Simulation summary

With LDA, we obtain for VMo2 [I4/mmm] a density of states within about 0.2 eV of the Fermi level of 0.517 states/eV per atom and a mean Fermi velocity of 6.911 10⁵ m/s. With HSE, we obtain for the orthorhombic nickel diselenide(0 0 1) surface (5.4 Å slab) a density of states within about 0.2 eV of the Fermi level of 0.290 states/eV per atom.